formula & space group & case & method & remark & result \\
\hline
cubic Mo & Im$\bar{3}$m & random substitution of molybdenum by gallium, defect-to-lattice-site ratio 12.0:100, frozen ions, orientationally averaged & PBEsol + Kubo-Greenwood & - & residual resistivity 81.2 μΩ cm; residual resistivity per defect concentration 6.8 μΩ cm per % of sites \\
cubic Nb$_{3}$Al & Pm$\bar{3}$n & random substitution of aluminum by niobium, 25% of Al sites, equivalent to 6.2 per 100 total lattice sites, no thermal vibrations, isotropic average & PBEsol + Kubo-Greenwood & may be somewhat high, as the method gives the perfect crystal a resistivity too & residual resistivity 59.8 μΩ cm; residual resistivity per defect concentration 9.6 μΩ cm per % of sites \\
cubic RuAl & Pm$\bar{3}$m & random substitution of aluminum by tungsten, 24% of Al sites, equivalent to 11.8 per 100 total lattice sites, no thermal vibrations, isotropic average & r²SCAN + Kubo-Greenwood on PBEsol geometries & - & residual resistivity 134 μΩ cm; residual resistivity per defect concentration 11 μΩ cm per % of sites \\
amorphous Ru36Si24O40 & - & melt-quenched, atoms at rest & LDA + Kubo-Greenwood on PBEsol geometries & the same calculation in r2SCAN missed its lab check on glasses; the true value may be far higher, owing to localization; glasses richer in Si come out far too low; its elements have begun to separate, so it may depend on the cell's size; a learned potential made the glass & residual resistivity 467 μΩ cm \\
orthorhombic YAl & Cmcm & randomly located aluminum vacancy defects (V_Al), 12% of Al sites, equivalent to 6.2 per 100 total lattice sites, no thermal vibrations, isotropic average & LDA + Kubo-Greenwood on PBEsol geometries & even the perfect host changes shape in PBEsol, so it may not keep this structure; many defects may have changed form on relaxing; a cell changed shape, which a film might not allow; not fully relaxed & residual resistivity 131 μΩ cm; residual resistivity per defect concentration 21 μΩ cm per % of sites \\
NiSi & Pnma & randomly placed Ru atoms on Ni sites, 3.1 per 100 lattice sites, or 6% of the Ni sites, atoms at rest, averaged over directions & PBEsol + Kubo-Greenwood & - & residual resistivity 30.6 μΩ cm; residual resistivity per defect concentration 9.8 μΩ cm per % of sites \\
Cu & Fm-3m & randomly placed Zn atoms on Cu sites, 5.8 per 100 lattice sites, atoms at rest, averaged over directions & r²SCAN + Kubo-Greenwood on PBEsol geometries & - & residual resistivity 1.2 μΩ cm; residual resistivity per defect concentration 0.21 μΩ cm per % of sites \\
CuAl2 & I4/mcm & randomly placed interstitial F atoms, 2.9 per 100 lattice sites, atoms at rest, averaged over directions & r²SCAN + Kubo-Greenwood on PBEsol geometries & not checked against measurements; over 15% unsure, as the sampled cells differ & residual resistivity 12.5 μΩ cm; residual resistivity per defect concentration 4.4 μΩ cm per % of sites \\
cubic Ir & Fm$\bar{3}$m & random substitution of iridium by germanium, defect-to-lattice-site ratio 5.8:100, frozen ions, orientationally averaged & r²SCAN + Kubo-Greenwood on PBEsol geometries & - & residual resistivity 25.6 μΩ cm; residual resistivity per defect concentration 4.4 μΩ cm per % of sites \\
orthorhombic TiSi$_{2}$ & Fddd & random substitution of titanium by tungsten, 9% of Ti sites, equivalent to 2.9 per 100 total lattice sites, no thermal vibrations, isotropic average & r²SCAN + Kubo-Greenwood on PBEsol geometries & the extrapolation to zero broadening is over 20% unsure & residual resistivity 16.5 μΩ cm; residual resistivity per defect concentration 5.8 μΩ cm per % of sites \\
cubic Al$_{3}$Sc & Pm$\bar{3}$m & random substitution of aluminum by phosphorus, 8% of Al sites, equivalent to 5.8 per 100 total lattice sites, no thermal vibrations, isotropic average & r²SCAN + Kubo-Greenwood on PBEsol geometries & - & residual resistivity 40.6 μΩ cm; residual resistivity per defect concentration 7.0 μΩ cm per % of sites \\
NiAl & Pm-3m & randomly placed Zn atoms on Al sites, 6.1 per 100 lattice sites, or 12% of the Al sites, atoms at rest, averaged over directions & PBEsol + Kubo-Greenwood & - & residual resistivity 2.5 μΩ cm; residual resistivity per defect concentration 0.41 μΩ cm per % of sites \\
Ta & Im-3m & randomly placed Sb atoms on Ta sites, 3.0 per 100 lattice sites, atoms at rest, averaged over directions & r²SCAN + Kubo-Greenwood on PBEsol geometries & - & residual resistivity 20.7 μΩ cm; residual resistivity per defect concentration 6.9 μΩ cm per % of sites \\
orthorhombic Ni$_{2}$Si & Pnma & random substitution of silicon by chlorine, 19% of Si sites, equivalent to 6.2 per 100 total lattice sites, no thermal vibrations, isotropic average & r²SCAN + Kubo-Greenwood on PBEsol geometries & many defects may have changed form on relaxing & residual resistivity 134 μΩ cm; residual resistivity per defect concentration 21 μΩ cm per % of sites \\
cubic CoAl & Pm$\bar{3}$m & randomly located aluminum vacancy defects (V_Al), Mott two-current model, 11.8 in every 100 lattice sites, equivalent to 24% of Al sites, spins initialized ferromagnetically, lattice vibrations neglected, direction-averaged & r²SCAN + Kubo-Greenwood on PBEsol geometries & spin mixing could raise it; some moments ended antiparallel, which may not be the lowest order; not fully relaxed; this functional tends to overestimate metals' moments & residual resistivity 107 μΩ cm; residual resistivity per defect concentration 9.1 μΩ cm per % of sites \\
cubic ZrN & Fm$\bar{3}$m & random substitution of nitrogen by sulfur, 24% of N sites, equivalent to 12.0 per 100 total lattice sites, no thermal vibrations, isotropic average & r²SCAN + Kubo-Greenwood on PBEsol geometries & - & residual resistivity 49.7 μΩ cm; residual resistivity per defect concentration 4.1 μΩ cm per % of sites \\
cubic CoSi$_{2}$ & Fm$\bar{3}$m & chemical (antisite) disorder, long-range order 0.89, with 1 for full order and 0 for random, initialized ferromagnetically, frozen ions, averaged over directions, 1/ρ = 1/ρ↑ + 1/ρ↓ & LDA + Kubo-Greenwood on PBEsol geometries & not checked against measurements; spin mixing could raise it & residual resistivity 92.3 μΩ cm \\
Rh & Fm-3m & randomly placed Zn atoms on Rh sites, 2.9 per 100 lattice sites, atoms at rest, averaged over directions & PBEsol + Kubo-Greenwood & - & residual resistivity 9.2 μΩ cm; residual resistivity per defect concentration 3.2 μΩ cm per % of sites \\
orthorhombic ScSi & Cmcm & randomly located silicon vacancy defects (V_Si), Mott two-current model, 6.2 in every 100 lattice sites, equivalent to 12% of Si sites, spins initialized ferromagnetically, lattice vibrations neglected, direction-averaged & LDA + Kubo-Greenwood on PBEsol geometries & spin mixing could raise it; from only two cells; relaxed without spin & residual resistivity 119 μΩ cm; residual resistivity per defect concentration 19 μΩ cm per % of sites \\